r²SCAN on HSE06 geometries predicts that a N–H defect pair (N_P–H_i) in zincblende GaP [F-43m, no. 216] (charge 0, spin 1/2, about C3v symmetry, nucleus: P with 4 Ga at 2.35 to 2.36 Å, 5.81 Å from the atom with the most spin, mean of 3 alike) (remark: the isotropic part lacks core polarization) has an isotropic component of the phosphorus-31 hyperfine tensor of 61.8 MHz and a ³¹P anisotropic hyperfine coupling constant b (A∥ = a + 2b) of 6.13 MHz.